First-principles data

RbMoO2F3 (Imma)
functional: r²SCAN shifted to the HSE06 gap
refractive index at 589 nm for light polarized along a: 1.84
b-axis refractive index at 589 nm: 1.58
index of refraction along c at a wavelength of 589 nm: 1.69

C26H34N8NiO6S2 (P-1)
functional: r²SCAN+rVV10
number of 2p electrons per nitrogen atom in filled states: 3.0
centre of gravity of the occupied N 2p states with respect to the top of the valence band: -5.78 eV
number of 1s electrons per hydrogen atom in filled states: 0.6
centre of gravity of the occupied H 1s states with respect to the top of the valence band: -6.18 eV
number of 3d electrons per nickel atom in filled states: 8.2
centre of gravity of the occupied Ni 3d states with respect to the top of the valence band: -1.76 eV

Ca4Ag2Zn (R-3m)
functional: r2SCAN
ρλ along the worst axis: 17.7 ×10⁻¹⁶ Ω m²

Mn2Ni9Pd (P4/mmm)
functional: r2SCAN
formation energy per atom: -0.11 eV per atom